Simulation summary

dicopper oxide in Pn-3m, No. 224, interstitial K (K_i) diffusion, path: the lowest for long-range travel, charge +1
functional: HSE06 hybrid DFT
remark: a rival form or path lies close; not checked against measurements
pressure derivative of the migration barrier, dE_m/dP: -13.7 Å^3
minimum ∂E_m/∂ε_biax over orientations, (001) plane, tensile strain positive: -22 meV/%
strain derivative of the migration barrier for biaxial strain in the (001) plane (tensile positive), maximum over orientations: 55 meV/%
min. dE_m/dε over orientations (uniaxial stress ∥ [110], tensile ε > 0): -52 meV/%
(∂E_m/∂ε)_max over orientations, uniaxial stress along [110], tension positive: 37 meV/%

bare α-Al2O3 (0001) substrate, C atom (bonded to H, 2 C and N; one of 2 alike) of intact adsorbed SiH3(NiPr2), areal coverage of 0.73 per square nanometer
functional: PBEsol ΔSCF on r2SCAN+rVV10 geometries
remark: not checked against measurements; at best metastable, as a reacted form is lower
core-level C 1s binding-energy shift (relative to C bonded to H, N and 2 C in gaseous SiH3(NiPr2)): -0.21 eV

non-crystalline In–Ga–Zn oxide with [In]:[Ga]:[Zn] = 2:3:1, O atom (bonded to 1 In and 2 Ga; 3.91 Å from the defect) at an O vacancy with one H 5.5 Å away (charge +1; as H on metal; the missing O was bonded to 1 In and 2 Ga; the metals nearest to the vacant site are Ga at 1.8 Å, Ga at 2.1 Å, In at 2.3 Å, Ga at 2.8 Å and Ga at 3.3 Å)
functional: LAK on r2SCAN geometries
remark: such values missed their lab check; a learned potential made the glass
¹⁷O quadrupole coupling constant (C_Q): 5.59 MHz

diamond-cubic Ge in Fd-3m, As on Ge's site next to a vacancy of Ge, at the measured lattice, charge 0, spin 1/2, about Cs symmetry, nucleus: Ge with 4 Ge at 2.44 to 2.49 Å, 5.85 Å from the atom with the most spin, mean of 2 alike
functional: r2SCAN on HSE06 geometries
remark: probably depends on the cell's size; sensitive to the k-mesh; rough, as it's sensitive to the k-mesh; the isotropic part lacks core polarization
a_iso(⁷³Ge): -9.96 MHz
b(⁷³Ge) (hyperfine tensor with A∥ = a + 2b): -2.20 MHz

vitreous InGaZnO4, reaction Ga-O + H2O → Ga-OH + H-O of one molecule with one Ga-O bond, one reaction site chosen for a low transition state: 1.91 Å bond, attacked Ga 5-fold coordinated by O, leaving O linked to 2 Ga and 1 In, making angles of 104° and 105° with the bond
functional: r2SCAN+rVV10
remark: a learned potential made the glass; other bonds change too
zero-point vibrational energy correction for the pre-reactive complex with respect to the separated molecule and glass: 0.10 eV
change in zero-point energy on reaction (from the free molecule and the empty glass): 0.12 eV

*IrF6 → *IrF5 + *F on CO*-precovered Ir(111), 5.8 CO* nm⁻², lateral cell area: 1.03 nm²
functional: optB88-vdW//rev-vdW-DF2
remark: the same calculation in rev-vdW-DF2 missed its lab check on clean surfaces' barriers
energy barrier for the surface reaction from the adsorbed initial state: 0.11 eV
transition-state energy referenced to the vapor-phase reactant: -2.40 eV

gallium(III) nitride in P63mc, No. 186, In replacing Ga at an edge-type threading dislocation with an a-type Burgers vector, Burgers vector 1/3⟨11-20⟩, line along [0001], glide plane (1-100), core structure: 8 ring, one defect per 10.4 Å of line
functional: HSE06 on r2SCAN geometries
remark: the same calculation in r2SCAN missed its lab check in Si; the clean core has a lower form, which was corrected for
defect–dislocation binding energy at E_F = E_V + 0.65 eV, positive for attraction: 1.33 eV
defect–dislocation binding energy at E_F = E_V + 2.84 eV, positive for attraction: 1.33 eV

gas-phase proton-transfer reaction SiCl4 + PH3 → PH2SiCl3 + HCl
functional: ωB97M-V//ωB97X-D3(BJ)
Eckart tunneling correction factor for the highest transition state at 100 °C: 1.9
Eckart tunneling correction factor for the highest transition state at 200 °C: 1.4
Eckart tunneling correction factor for the highest transition state at 300 °C: 1.3
Eckart tunneling correction factor for the highest transition state at 400 °C: 1.2

NH2 on α-cristobalite SiO2(101) with 4.9 Cl/nm², coverage 0.61 per nm², reacted: its N on 1 Si, Cl came loose from the slab, and in the surface 1 Si-Cl bond opened
functional: ωB97M-V//r2SCAN+rVV10
remark: not checked against measurements; other products may be lower
reactive adsorption energy from the gas (negative if exothermic): -0.69 eV

bare In0.5Ga0.5As(110), recoil ejection of In from the surface, kick along the outward normal to the In atom, which has 3 In-As bonds to the surface and lies 0.71 Å below the highest atom, 1.46 nm² cell at 0 K, one trajectory after a recoil of 6.059 eV
functional: r2SCAN molecular dynamics
attractive force drawing In back to the surface after 16.68 fs: 1.74 eV/Å
attractive force drawing In back to the surface after 35.16 fs: 2.12 eV/Å
attractive force drawing In back to the surface after 52.34 fs: 1.23 eV/Å
attractive force drawing In back to the surface after 74.9 fs: 0.67 eV/Å
attractive force drawing In back to the surface after 98.77 fs: 0.68 eV/Å
attractive force drawing In back to the surface after 119.97 fs: 0.88 eV/Å

single Co impurity in organosilicate low-k glass (SiCOH) with one methyl group for each three Si, charge -1, Fermi level at the gap centre, ⟨lowest-energy site⟩ averaged over the simulation cells
functional: PBEsol on r2SCAN geometries
remark: not checked against measurements; the glass is a bond-switching model
E_sol vs. bulk Co: 5.82 eV
solution energy relative to an isolated Co atom: 0.00 eV

SiClN(CH3)2(ads) → SiN(CH3)2(ads) + Cl(ads) on HfSi(210) (Si termination, b < c < a setting)
functional: harmonic transition-state theory on rev-vdW-DF2
remark: this method missed its lab check on barriers
200 °C forward rate constant, log10(k/s⁻¹): 12.2
300 °C forward rate constant, log10(k/s⁻¹): 12.3
400 °C forward rate constant, log10(k/s⁻¹): 12.4
300 °C reverse rate constant per site at unit coverages, log10(k/s⁻¹): 9.1

non-crystalline In–Ga–Zn oxide with [In]:[Ga]:[Zn] = 1:1:2, O atom (bonded to 1 Ga and 2 Zn; 3.73 Å from the defect) at interstitial H (charge +1; as a hydroxyl; nearest metals Ga at 2.4 Å, Zn at 2.5 Å, Ga at 2.7 Å, Zn at 2.8 Å and In at 2.9 Å)
functional: HSE06 on r2SCAN geometries
remark: such values missed their lab check; a learned potential made the glass
¹⁷O quadrupole coupling constant (C_Q): 4.89 MHz

bilayer of GaSe-type Ga2SSe (S-Ga-Ga-Se from the bottom) on ZrS2 in AbC AccA stacking, site order bottom to top, uppercase = anion, coherently strained layers
functional: rev-vdW-DF2
remark: not checked against measurements
valence-band maximum (VBM) vs. vacuum above the slab: -5.988 eV
CB edge position vs. top vacuum level: -5.195 eV

gaseous WH2(PH2)Cp
functional: PBE0-D3(BJ)//ωB97X-D3(BJ)
triplet energy relative to the singlet state: 17.1 kJ/mol

reactant complex of the gas-phase protolysis WH2Cp2 + CH3C(O)OH → WH2(CH3C(O)O)Cp + CpH, in the singlet electronic state
functional: ωB97X-D3(BJ)
S − S(separated reactants) at 298 K and 1 bar: -155.3 J/(mol K)
total Hirshfeld charge of the reactant 1 fragment: 0.06 e